Computed values

| Crystal | Case | Theory | Remark | Impurity segregation energy with respect to the substitutional position in bulk Ru (negative = attractive) [eV] |
|---|---|---|---|---|
| Co at the Σ7 (21-30)[0001] symmetric tilt grain boundary in hcp Ru | substituting on the most open Ru site, one solute atom per 0.61 nm² | r²SCAN | this method missed its lab check | -0.15 |